Computed values

Q: What does r2SCAN with half a core hole give for an O atom (of a hydroxyl; neighbours Ga at 1.86 Å (which has 4 O), Ga at 2.04 Å (5 O); H at 1.007 Å; 1.01 Å from the defect) at interstitial H (charge +1; as a hydroxyl; nearest metals Ga at 2.3 Å, Ga at 2.5 Å, Zn at 2.6 Å, Ga at 2.6 Å and Zn at 3.1 Å) in amorphous Ga-Zn-O with Ga:Zn = 5:1 (remark: such values missed their lab check; a learned potential made the glass)?
A: The defect-induced shift of the same atom's O K-edge onset is 1.79 eV and the O K-edge XANES centroid shift (same atom, with defect minus without) is 1.66 eV.

Task: estimate the LAK with a full core hole on r2SCAN geometries result for an O atom (neighbours In at 2.10 Å (which has 5 O), In at 2.15 Å (5 O), In at 2.21 Å (5 O), In at 2.52 Å (6 O); 2.56 Å from the defect) at an O vacancy (charge 0; the missing O was bonded to 3 In; nearest metals In at 1.5 Å, In at 2.1 Å, In at 2.5 Å, Zn at 2.8 Å and Zn at 3.3 Å) in amorphous phase of In-Ga-Zn-O with 4:2:3 cation stoichiometry (remark: such values missed their lab check; a learned potential made the glass).
Answer: defect-induced shift of the same atom's O K-edge onset -0.63 eV and O K-edge XANES centroid shift (same atom, with defect minus without) 0.02 eV

Task: estimate the r2SCAN with a full core hole result for an O atom (neighbours Zn at 2.00 Å (which has 4 O), In at 2.12 Å (5 O), In at 2.20 Å (4 O), Zn at 2.27 Å (5 O); 2.88 Å from the defect) at an O vacancy (charge 0; the missing O was bonded to 3 In and 1 Zn; nearest metals Zn at 1.9 Å, In at 1.9 Å, In at 2.1 Å, In at 2.3 Å and Ga at 3.3 Å) in amorphous phase of In-Ga-Zn-O with 2:1:3 cation stoichiometry (remark: such values missed their lab check; a learned potential made the glass).
Answer: defect-induced shift of the same atom's O K-edge onset -0.86 eV and O K-edge XANES centroid shift (same atom, with defect minus without) 0.05 eV

Q: What does r2SCAN with a full core hole give for an O atom (neighbours Zn at 2.13 Å (which has 4 O), In at 2.16 Å (6 O), In at 2.16 Å (5 O), In at 2.24 Å (6 O); 1.73 Å from the defect) at an O vacancy (charge +2; the missing O was bonded to 3 In and 1 Zn; nearest metals Zn at 2.0 Å, In at 2.4 Å, In at 2.5 Å, In at 2.6 Å and In at 3.3 Å) in amorphous In-Zn-O with In:Zn = 2:1 (remark: such values missed their lab check; a learned potential made the glass)?
A: The defect-induced shift of the same atom's O K-edge onset is 0.17 eV and the O K-edge XANES centroid shift (same atom, with defect minus without) is -0.53 eV.

Task: estimate the LAK with a full core hole on r2SCAN geometries result for an O atom (of a hydroxyl; neighbours Ga at 1.92 Å (which has 4 O), Zn at 2.17 Å (4 O), In at 2.19 Å (6 O); H at 0.989 Å; 0.99 Å from the defect) at interstitial H (charge +1; as a hydroxyl; nearest metals Ga at 2.4 Å, Zn at 2.6 Å, Ga at 2.6 Å, In at 2.7 Å and In at 2.7 Å) in a-InGaZnO4 (cooling rate 270 K/ps) (remark: such values missed their lab check; a learned potential made the glass).
Answer: defect-induced shift of the same atom's O K-edge onset 2.35 eV and O K-edge XANES centroid shift (same atom, with defect minus without) 1.02 eV

Q: What does LAK with a full core hole on r2SCAN geometries give for an O atom (neighbours Ga at 1.85 Å (which has 4 O), Ga at 1.88 Å (5 O), In at 2.21 Å (5 O); 3.9 Å from the defect) at an O vacancy (charge +2; the missing O was bonded to 2 In and 1 Ga; nearest metals In at 2.1 Å, In at 2.7 Å, Ga at 3.0 Å, Ga at 3.0 Å and Ga at 3.2 Å) in amorphous In-Ga-O with In:Ga = 1:1 (remark: such values missed their lab check; a learned potential made the glass; includes a lasting rearrangement of the glass)?
A: The defect-induced shift of the same atom's O K-edge onset is 0.12 eV and the O K-edge XANES centroid shift (same atom, with defect minus without) is 0.27 eV.

Q: What does LAK with a full core hole on r2SCAN geometries give for an O atom (neighbours Zn at 1.93 Å (which has 3 O), Zn at 1.97 Å (4 O), Zn at 2.01 Å (4 O), Zn at 2.02 Å (4 O); 2.79 Å from the defect) at an O vacancy (charge 0; the missing O was bonded to 5 Zn; nearest metals Zn at 1.9 Å, Zn at 2.0 Å, Zn at 2.1 Å, Zn at 2.4 Å and Zn at 2.6 Å) in amorphous Ga-Zn-O with Ga:Zn = 1:5 (remark: such values missed their lab check; a learned potential made the glass)?
A: The defect-induced shift of the same atom's O K-edge onset is -0.17 eV and the O K-edge XANES centroid shift (same atom, with defect minus without) is -0.03 eV.

Task: estimate the r2SCAN with half a core hole result for an O atom (neighbours Ga at 1.99 Å (which has 4 O), In at 2.16 Å (5 O), In at 2.20 Å (5 O), In at 2.28 Å (4 O); 3.99 Å from the defect) at an O vacancy (charge 0; the missing O was bonded to 3 In; nearest metals In at 1.7 Å, In at 2.0 Å, In at 2.2 Å, In at 3.2 Å and In at 3.3 Å) in amorphous In-Ga-O with In:Ga = 2:1 (remark: such values missed their lab check; a learned potential made the glass).
Answer: defect-induced shift of the same atom's O K-edge onset 0.45 eV and O K-edge XANES centroid shift (same atom, with defect minus without) 0.05 eV